{"compound": "SrAu3Si2", "space_group": "P-1, #2", "system": "Sn replacing Si (6-fold site), 1 in every 8 substituted", "method": "DFT-HSE06", "electronic density of states near the Fermi level (within about 0.4 eV) [states/eV per atom]": 0.308}
{"compound": "Y3IrAl3SnGe", "space_group": "P3, #143", "method": "rev-vdW-DF2", "electronic density of states near the Fermi level (within about 0.4 eV) [states/eV per atom]": 0.292}
{"compound": "Pt2B", "space_group": "Fddd, #70", "system": "neutral vacancy on the Pt sublattice, 24-atom supercell", "method": "DFT (LDA)", "electronic density of states near the Fermi level (within about 0.4 eV) [states/eV per atom]": 0.290}
{"compound": "Hf2Zr2Al3", "space_group": "Cmmm, #65", "system": "neutral vacancy on the Hf sublattice, 28-atom supercell", "method": "DFT-r2SCAN", "electronic density of states near the Fermi level (within about 0.4 eV) [states/eV per atom]": 0.651}
{"compound": "Ta5Nb3C2N2", "space_group": "P3m1", "system": "neutral Ta vacancy (site 3 of 5), 48-atom cell", "method": "DFT (LDA)", "electronic density of states near the Fermi level (within about 0.4 eV) [states/eV per atom]": 0.419}
{"compound": "V2Te3", "space_group": "R-3, #148", "method": "DFT-HSE06", "remark": "not the ground state; doubtful: the cell isn't fully relaxed", "electronic density of states near the Fermi level (within about 0.4 eV) [states/eV per atom]": 0.346, "DOS spin polarization near EF [%]": 58.72, "maximum local spin moment [μ_B]": 2.533}
{"compound": "Y4SnPTe2", "space_group": "P2/m, #10", "system": "neutral P on the Te site (site 2 of 2), 32-atom supercell", "method": "DFT-HSE06", "electronic density of states near the Fermi level (within about 0.4 eV) [states/eV per atom]": 0.235}
{"compound": "ZrCu6Ga6", "space_group": "C2/m, #12", "system": "neutral Ga on the Cu site (site 1 of 2), 26-atom supercell", "method": "DFT-PBEsol", "electronic density of states near the Fermi level (within about 0.4 eV) [states/eV per atom]": 0.242}
{"compound": "Nb12Al13Co", "space_group": "P2/m, #10", "system": "large pair separation", "method": "HSEsol", "electronic density of states near the Fermi level (within about 0.4 eV) [states/eV per atom]": 0.410}
{"compound": "Hf2Zr3C2N3", "space_group": "R3m, #160", "system": "P replacing C (next to 3 Hf and 3 Zr), 1 in every 8 substituted", "method": "r²SCAN+SOC", "electronic density of states near the Fermi level (within about 0.4 eV) [states/eV per atom]": 0.241}
{"compound": "Zr6VTe2", "space_group": "P-62m, #189", "method": "HSE12", "electronic density of states near the Fermi level (within about 0.4 eV) [states/eV per atom]": 0.487}
{"compound": "Hf5Ga6", "space_group": "Cmmm", "system": "neutral Hf vacancy (site 1 of 3), 44-atom cell", "method": "DFT-PBEsol", "electronic density of states near the Fermi level (within about 0.4 eV) [states/eV per atom]": 0.526}
{"compound": "YbZn2As2", "space_group": "P-3m1", "method": "rSCAN", "remark": "doubtful", "electronic density of states near the Fermi level (within about 0.4 eV) [states/eV per atom]": 0.006}
{"compound": "Hf4AlC2Te", "space_group": "P-6m2", "method": "DFT-HSE06", "electronic density of states near the Fermi level (within about 0.4 eV) [states/eV per atom]": 0.204}
{"compound": "BaScAs", "space_group": "P4/nmm, #129", "method": "DFT-HSE06", "electronic density of states near the Fermi level (within about 0.4 eV) [states/eV per atom]": 0.567}
{"compound": "Ba2GeBi5", "space_group": "I4mm, #107", "system": "neutral vacancy on the Bi sublattice (5-fold site), 32-atom supercell", "method": "optB88-vdW", "electronic density of states near the Fermi level (within about 0.4 eV) [states/eV per atom]": 0.500}
{"compound": "Sr2Ag4SnGe3", "space_group": "C222", "system": "Pb substituting for Ag (site 1 of 3), 1 in 12", "method": "r²SCAN+rVV10+SOC", "electronic density of states near the Fermi level (within about 0.4 eV) [states/eV per atom]": 0.347}
{"compound": "Ca2MgZnBi4", "space_group": "I-4m2, #119", "method": "DFT-r2SCAN", "remark": "doubtful", "electronic density of states near the Fermi level (within about 0.4 eV) [states/eV per atom]": 0.127}
{"compound": "TiIrAl3", "space_group": "Pm-3m, #221", "method": "MGGAC", "electronic density of states near the Fermi level (within about 0.4 eV) [states/eV per atom]": 0.574, "DOS spin polarization near EF [%]": 51.65, "maximum local spin moment [μ_B]": 0.959}
{"compound": "beta-dichromium nitride", "space_group": "P-31m, #162", "system": "As replacing N (site 1 of 2), doped with 11.1% arsenic", "method": "DFT-r2SCAN", "electronic density of states near the Fermi level (within about 0.4 eV) [states/eV per atom]": 0.851}
{"compound": "Y2Pt5Cu5", "space_group": "Pmmm, #47", "system": "neutral vacancy on the Pt sublattice (next to 4 Cu, 5 Pt and 3 Y), 24-atom supercell", "method": "DFT (LDA)", "electronic density of states near the Fermi level (within about 0.4 eV) [states/eV per atom]": 0.376}
{"compound": "Sr2Pd3ZnAl2Ga2", "space_group": "I212121, #24", "method": "DFT-PBEsol", "electronic density of states near the Fermi level (within about 0.4 eV) [states/eV per atom]": 0.532, "excess enthalpy over a mechanical mixture of P-4m2 Sr2Pd3ZnGa4 and P-4m2 Sr2Pd3ZnAl4 [meV/atom]": -0.049}
{"compound": "TiNb3Al8", "space_group": "Cm, #8", "method": "DFT-r2SCAN", "electronic density of states near the Fermi level (within about 0.4 eV) [states/eV per atom]": 0.408, "excess enthalpy over a mechanical mixture of Cmmm TiAl2 and Cmmm NbAl2 [meV/atom]": -2.436}
{"compound": "Nb4ZnSnC2", "space_group": "P-6m2, #187", "system": "neutral vacancy on the C sublattice, 32-atom supercell", "method": "r²SCAN+D3(BJ)-ATM", "electronic density of states near the Fermi level (within about 0.4 eV) [states/eV per atom]": 0.543}
{"compound": "SrCuGa6", "space_group": "P4/mmm, #123", "system": "neutral O interstitial, 32-atom supercell", "method": "DFT-HSE06", "electronic density of states near the Fermi level (within about 0.4 eV) [states/eV per atom]": 0.188}
{"compound": "CoPdAu2In", "space_group": "P3m1, #156", "method": "vdW-DF-C09", "electronic density of states near the Fermi level (within about 0.4 eV) [states/eV per atom]": 1.044, "maximum local spin moment [μ_B]": 1.855}
{"compound": "orthorhombic PtSi", "space_group": "Pnma", "system": "Sc substituting for Pt, 1 in 16", "method": "rMS-RPBEl", "electronic density of states near the Fermi level (within about 0.4 eV) [states/eV per atom]": 0.279}
{"compound": "CaCu2GaGe", "space_group": "Imm2, #44", "system": "neutral Cu on the Ge site, 25-atom supercell", "method": "DFT-HSE06", "electronic density of states near the Fermi level (within about 0.4 eV) [states/eV per atom]": 0.333}
{"compound": "Ta2NbMo3", "space_group": "P4/mmm, #123", "method": "DFT-r2SCAN", "electronic density of states near the Fermi level (within about 0.4 eV) [states/eV per atom]": 0.732}
{"compound": "MgZrRh", "space_group": "Pnma", "system": "Pd substituting for Rh, 1 in 8", "method": "DFT-HSE06", "electronic density of states near the Fermi level (within about 0.4 eV) [states/eV per atom]": 0.485}
{"compound": "YMn8Fe4", "space_group": "Immm, #71", "system": "Cr replacing Mn (14-fold site), 1 in every 16 substituted", "method": "DFT-r2SCAN", "remark": "doubtful", "electronic density of states near the Fermi level (within about 0.4 eV) [states/eV per atom]": 0.799, "DOS spin polarization near EF [%]": -25.19, "cell spin magnetic moment [μ_B]": 42.64, "maximum local spin moment [μ_B]": 3.916}
{"compound": "Mg3FeAl9Si5", "space_group": "P-62m, #189", "system": "Cu replacing Al (3-fold site), 1 in every 18 substituted", "method": "DFT-r2SCAN", "electronic density of states near the Fermi level (within about 0.4 eV) [states/eV per atom]": 0.209}